When the 121Sb Mössbauer spectrum of LaPd2Sb2 in P4/nmm is calculated with r²SCAN, the ⟨δ⟩ relative to InSb is 0.67 mm/s.
When antimony-121 Mössbauer spectra of AuNdSb2 in P4/nmm, no. 129 is calculated with r²SCAN+rVV10, the ⟨δ⟩ relative to InSb is -0.39 mm/s.